At the HSE06+D3 level, tin monosulfide (#31) shows a net moment of 0.0 μB per atom.

According to r2SCANh, Zn20Al19As18P3S20 (#8) has a net moment of 0.0 μB per atom.

At the DFT-r2SCAN level, SiC (Cmc21) shows a net moment of 0.0 μB per atom.

According to DFT-r2SCAN, Hf4InGaN2 (#59) has a net moment of 0.0 μB per atom.